Simulation summary

HSE06 ΔSCF on r²SCAN+rVV10 geometries run on aminated m-HfO2(001) surface with bridging NH2 and bridging OH coverages of 3.8 and 3.8 nm⁻², respectively, Cl atom (bonded to Hf; one of 2 alike) of intact adsorbed HfCl4, areal coverage of 0.95 per square nanometer (remark: its lab check passed, but had no case like this; the surface is metastable, as it has a lower form) finished: Cl 2p3/2 binding energy (referenced to the vacuum level of the adsorbate-free surface, calibrated to one measured line) = 203.15 eV